[HSE] Ta5TiFe2 [P-4m2] (remark: doubtful: the cells may differ in a second way, such as a distortion that only some of them made, so their differences needn't come from the stated change): energy of mixing from Ta3Fe and Ti3Fe in the Pm-3n structure = -5.112 meV/atom